Simulation summary

| crystal | space group | method | result |
|---|---|---|---|
| Sc-Rh-Au compound Sc8RhAu2 | C2/m, monoclinic | r2SCAN | scandium 3d occupation number per atom 1.9; Sc 3d-band center vs. EF (occupied states) -1.49 eV; rhodium 4d occupation number per atom 8.4; Rh 4d-band center vs. EF (occupied states) -3.08 eV; gold 5d occupation number per atom 9.5; Au 5d-band center vs. EF (occupied states) -5.38 eV |
| Ni-Pt-Cu compound NiPtCu6 | P4/mmm, tetragonal | r2SCAN | ε″ (interband, 3 eV) 9.6; ε″ (interband, 5 eV) 5.2 |
| tantalum niobium copper silicide TaNb4Cu4Si4 | I4/m, tetragonal | r2SCAN | second-order elastic constant C16 4.6 GPa |
| palladium protactinium bromide PdPaBr6 | C2/m, monoclinic | r²SCAN+rVV10 | VB1–VB2 splitting in the spin channel of the VBM 0.07 eV |
| Sr2NbO3N | Cmcm, orthorhombic | r2SCAN | average volume of strontium atoms by Bader partitioning 17.1 Å3; average volume of niobium atoms by Bader partitioning 9.1 Å3; average volume of oxygen atoms by Bader partitioning 15.4 Å3; average volume of nitrogen atoms by Bader partitioning 14.1 Å3 |
| BaCaMgAs2 | Cmc21 | r²SCAN+rVV10 | bulk/shear modulus ratio 1.49; speed of longitudinal sound waves 4.54 km s⁻¹; transverse acoustic velocity 2.70 km s⁻¹; average sound speed v_avg 2.99 km s⁻¹; ΘD 293 K; minimum lattice thermal conductivity κ_min 0.60 W/(m K) |
| C7H7IO3 | P21/c | r²SCAN+rVV10 | minimum carbon–hydrogen bond distance d_min 1.08 Å; minimum carbon–oxygen bond distance d_min 1.21 Å; minimum carbon–iodine bond distance d_min 2.16 Å |
| strontium aluminum germanide Sr4Al3Ge | Pmm2, orthorhombic | r2SCAN | ΔEf -0.36 eV per atom |